First-principles data

- Ag4SnSiS2Te4 [Cm], +2.4% uniaxial strain along [010]: SevenNet-l3i5 (machine-learned potential) (remark: doubtful: it relaxed to a cell whose proportions differ from the given one's by over 8%) volume per atom 29.1 A^3/atom
- La2NaSSe3Tl [C2/m], C2/m order with 42% unlike pairs: HSE volume per atom 30.3 A^3/atom
- NiAs-type ScTe: SevenNet-0 (machine-learned potential) volume per atom 25.6 A^3/atom
- platinum zinc gallium silicide (Pt2Zn4GaSi) [P-6]: r²SCAN volume per atom 15.3 A^3/atom
- strontium silver tin sulfide (SrAg2SnS4) [I222], -2.4% uniaxial strain along [010]: r²SCAN volume per atom 23.9 A^3/atom
- Y3Cr5O12 [Ia-3d]: SevenNet-0 (machine-learned potential) volume per atom 12.2 A^3/atom
- intermetallic Pt2NiAgCo8 [P2/m], +1% uniaxial strain along [010]: r²SCAN volume per atom 12.3 A^3/atom
- Sc3Ga2Al3P8 [Cmm2]: PET-OMAD-S (machine-learned potential) volume per atom 22.2 A^3/atom
- intermetallic RhLiZnGa [Pm], +2.25% uniaxial strain along [001]: GGA-PBEsol volume per atom 13.8 A^3/atom
- cadmium indium selenide (CdIn4Se7) [C2/c]: r²SCAN volume per atom 30.9 A^3/atom
- BaLuO8P2 [P-3m1], at 4 GPa: PET-OMat-S (machine-learned potential) volume per atom 15.2 A^3/atom
- AlC4LiN4 [P-43m]: r²SCAN volume per atom 20.8 A^3/atom
- intermetallic PdAl2 [Fm-3m], -0.5% biaxial strain in the (110) plane: GGA-PBEsol volume per atom 16.9 A^3/atom
- B5GaP6 [P3m1]: SevenNet-l3i5 (machine-learned potential) volume per atom 12.8 A^3/atom
- intermetallic MnRh4Au [P-1]: SevenNet-l3i5 (machine-learned potential) volume per atom 14.7 A^3/atom
- Al2GaSe3 [C2/m]: PET-OMAD-S+D3(BJ) (machine-learned potential) volume per atom 23.1 A^3/atom
- BaHfP2O8 [P-3m1]: GGA-PBEsol volume per atom 14.8 A^3/atom
- potassium tungsten osmium oxide (KWOsO6) [P312]: GGA-PBEsol volume per atom 15.5 A^3/atom
- cadmium mercury selenide (CdHgSe2) [P4/mmm]: GGA-PBEsol volume per atom 22.7 A^3/atom
- BaSn5 [P6/mmm]: HSE volume per atom 30.1 A^3/atom
- CrCo3 [Pm-3m]: r²SCAN volume per atom 10.2 A^3/atom
- intermetallic CuAgSn [R-3m]: SOGGA11 volume per atom 20.6 A^3/atom
- intermetallic Ag4Pt4Bi [I4/mmm]: HSE volume per atom 17.2 A^3/atom
- NiAs-type AlP [P63/mmc]: HSE volume per atom 15.9 A^3/atom